First-principles data

[HSE06@PBE] In₂GaAlO₆ (R3): computed largest Eg near the Fermi energy = 3.538 eV, computed highest occupied to lowest unoccupied eigenvalue gap = 3.538 eV